1. Rh [Fm-3m], solute Cu on the (111) surface, unreconstructed, with the B step (close-packed, with a triangular microfacet), on the vicinal (332) surface with terraces 12.3 Å wide, one Cu per 8.0 Å of step: PBEsol (remark: the same calculation in r2SCAN+rVV10 missed its lab check) binding energy to the step (from its best terrace site to its best step site, positive if it gathers at steps) 0.26 eV, change in the step energy per length (on moving the Cu from the terrace to the step) -32 meV/Å, log10 of the ratio of its best step site's occupancy to its best terrace site's (dilute Boltzmann estimate at 25 °C) 4.4, log10 of the ratio of its best step site's occupancy to its best terrace site's (dilute Boltzmann estimate at 200 °C) 2.8, log10 of the ratio of its best step site's occupancy to its best terrace site's (dilute Boltzmann estimate at 400 °C) 1.9